{"compound": "Ni2P3Ti4", "space_group": "Amm2, orthorhombic", "system": "(010) surface plane, film 16.1 angstroms in thickness", "method": "HSEsol", "theoretical E_g [eV]": 0.0}
{"compound": "Cu2SiSe3", "space_group": "Cmc21", "system": "Bi substituting for Si, 1 in 6", "method": "r2SCAN meta-GGA", "a [angstrom]": 11.61, "unit-cell parameter b [angstrom]": 6.731, "cell length c [angstrom]": 6.547, "average nearest-neighbor distance at the 4-coordinate dopant site [angstrom]": 2.756, "atomic volume change ΔΩ/Ω_0 [%]": 3.032}